1. hexagonal Zr₂SiC (P6₃/mmc), constrained to the Zr₂GaC lattice: MS-PBEl DOS within ~0.2 eV of E_F 0.342 states/eV per atom
2. trigonal Ca₃In₃Sn₂VO₁₄ (P321): optPBE-vdW median of the optical transition energies 5.557 eV
3. rhombohedral HfTaCr₂C₄ (R3̄m): AM05 computed VBM–CBM gap 0.00 eV
4. icosahedral boron arsenide (B₆As), +2.25% [0001]/[112̄0] shear strain: DFT-LDA CBM effective mass 0.34 m_e
5. BaSrTl2I6 (R3), +3% uniaxial strain along [0001]: r2SCAN meta-GGA cell volume per atom 50.6 Å^3/atom
6. trigonal In₄GaAlN₆ (P3), +3% [112̄0]/[11̄00] shear strain: CHGNet 0.3.0 (machine-learned potential) E_strain 1.458 meV per atom, shear stress σ_s 1.098 GPa
7. tetragonal Ba₄Hf₃SnO₁₂ (P4/mmm): HSE06 hybrid DFT computed minimum direct band gap 4.645 eV
8. PbCdSe2 (P63mc), -3% uniaxial strain along [11-20]: GLLB-SC harmonic mean of the directional hole effective masses 1.253 m_e